Computed values

rhombohedral alumina(011̄2)/AlGaN₂(010) [wurtzite (10-10)] | r2SCAN+rVV10 | work of separation per unit area: 1.26 J m-2 | minimum distance across the interface d_min: 1.94 angstrom | interface dipole Δ: -0.154 eV
sodium bromide (100)/zinc gallium telluride (001), coincidence cell 2 | r2SCAN+rVV10 | work of separation per unit area: 0.388 J m-2 | minimum distance across the interface d_min: 2.74 angstrom | interface dipole Δ: -1.55 eV
Fm-3m Cu(111) on R-3m PtCoO2(01-12), fit 3 | r2SCAN+rVV10 | work of separation per unit area: 2.32 J m-2 | minimum distance across the interface d_min: 1.99 angstrom | Φ(Cu) − Φ(PtCoO₂): -0.209 eV
F-43m GaAs(100) on I-42d CaGeN2(001) | r2SCAN+rVV10 | work of separation per unit area: 2.89 J m-2 | minimum distance across the interface d_min: 1.98 angstrom | interface dipole Δ: 2.12 eV
Cmcm ZrSi2(010) on Fm-3m SrO(100) | r2SCAN+rVV10 (remark: this method failed a lab check: work of separation) | work of separation per unit area: 2.25 J m-2
Fm-3m TiN(100) on R-3 BaSnF6(11-20) | r2SCAN+rVV10 (remark: this method failed a lab check: work of separation) | work of separation per unit area: 1.20 J m-2
bismuth oxybromide (001)/molybdenum diselenide (0001) | r2SCAN+rVV10 | work of separation per unit area: 0.259 J m-2 | minimum distance across the interface d_min: 3.69 angstrom | interface dipole Δ: -0.0202 eV
beryllium fluoride (101̄0)/disilicon dinitride oxide (010) | r2SCAN+rVV10 | work of separation per unit area: 2.47 J m-2 | minimum distance across the interface d_min: 1.63 angstrom | interface dipole Δ: 1.94 eV